We ran DFT (PBEsol) on Mg2InSbO6 [R3, no. 146] and found that its onset of strong absorption (10 per μm) is 3.438 eV, its reflectance at 589 nm is 13.44 %, its refractive index at 589 nm is 2.157, its extinction coefficient at 589 nm is 0.000, its refractive index at 193 nm is 2.006 and its extinction coefficient at 193 nm is 0.716.
We ran r2SCAN meta-GGA on MgAs4O8 [P-1, no. 2] and found that its onset of strong absorption (10 per μm) is 3.173 eV, its reflectance at 589 nm is 15.07 %, its refractive index at 589 nm is 2.267, its extinction coefficient at 589 nm is 0.051, its refractive index at 193 nm is 2.041 and its extinction coefficient at 193 nm is 1.152.
We ran AK13 on MoTe2 [P-6m2, no. 187] (at p = 2 GPa) and found that its onset of strong absorption (10 per μm) is 1.348 eV, its reflectance at 589 nm is 41.81 %, its extinction coefficient at 589 nm is 1.415, its refractive index at 193 nm is 1.407 and its extinction coefficient at 193 nm is 1.654. In experiments on MoTe2 (2H, P63/mmc), the refractive index is 4.9 (single crystal, in the basal plane, 77 K, long-wavelength limit, n-type).
When MgGeF6 [P-31c, no. 163] (lattice parameters set to MgTiF6 values) is calculated with r2SCAN meta-GGA, the onset of strong absorption (10 per μm) is 7.626 eV, the reflectance at 589 nm is 2.769 %, the refractive index at 589 nm is 1.399, the extinction coefficient at 589 nm is 0.000, the refractive index at 193 nm is 1.516 and the extinction coefficient at 193 nm is 0.000.
When SrGe3Te4 [Pm] (on the lattice of BaGe3Te4) is calculated with DFT (PBEsol), the onset of strong absorption (10 per μm) is 0.940 eV, the reflectance at 589 nm is 55.62 %, the refractive index at 589 nm is 4.138, the extinction coefficient at 589 nm is 3.300, the refractive index at 193 nm is 1.135 and the extinction coefficient at 193 nm is 1.919.
When AuRhO2 [R-3m] (+5.4% shear strain between [1-100] and [0001]) is calculated with HSE06 hybrid DFT, the onset of strong absorption (10 per μm) is 2.607 eV, the reflectance at 589 nm is 26.86 %, the refractive index at 589 nm is 3.152, the extinction coefficient at 589 nm is 0.000 and the refractive index at 193 nm is 1.777.
When anatase TiO2 is calculated with optB88-vdW, the onset of strong absorption (10 per μm) is 2.874 eV, the reflectance at 589 nm is 25.23 %, the refractive index at 589 nm is 3.018, the extinction coefficient at 589 nm is 0.001, the refractive index at 193 nm is 2.372 and the extinction coefficient at 193 nm is 1.269. In the lab, TiO2 (I41/amd) shows a refractive index of 2.55 (anatase, in air).
When Al3B3N3SbP2 [P31m, no. 157] (-0.75% biaxial strain parallel to (0001)) is calculated with DD-r2SCANH, the onset of strong absorption (10 per μm) is 3.408 eV, the reflectance at 589 nm is 23.65 %, the refractive index at 589 nm is 2.891, the extinction coefficient at 589 nm is 0.069, the refractive index at 193 nm is 2.515 and the extinction coefficient at 193 nm is 1.703.
We ran HSE06 hybrid DFT on Lu2Pt2O7 [Fd-3m] (-3.6% biaxial strain in the (111) plane) and found that its onset of strong absorption (10 per μm) is 4.449 eV, its reflectance at 589 nm is 17.86 %, its refractive index at 589 nm is 2.464, its extinction coefficient at 589 nm is 0.000, its refractive index at 193 nm is 2.210 and its extinction coefficient at 193 nm is 1.443.
When CuHg2AlTe4 [Pmn2_1, no. 31] (-3% axial strain in the [100] direction) is calculated with GW (G0W0 from HSE06), the onset of strong absorption (10 per μm) is 2.181 eV, the reflectance at 589 nm is 32.73 %, the refractive index at 589 nm is 3.632, the extinction coefficient at 589 nm is 0.376, the refractive index at 193 nm is 1.791 and the extinction coefficient at 193 nm is 2.302.
When Mg2Ge3ZnO6 [Pm] (on the lattice of Mg2Sn3ZnO6) is calculated with r2SCAN+rVV10, the onset of strong absorption (10 per μm) is 2.741 eV, the reflectance at 589 nm is 16.38 %, the refractive index at 589 nm is 2.354, the extinction coefficient at 589 nm is 0.107, the refractive index at 193 nm is 1.907 and the extinction coefficient at 193 nm is 1.126.
When Tl2ZnF4 [I4/mmm, no. 139] (+2% biaxial strain parallel to (001)) is calculated with DFT (PBEsol), the onset of strong absorption (10 per μm) is 3.853 eV, the reflectance at 589 nm is 11.92 %, the refractive index at 589 nm is 2.054, the extinction coefficient at 589 nm is 0.000, the refractive index at 193 nm is 1.906 and the extinction coefficient at 193 nm is 1.114.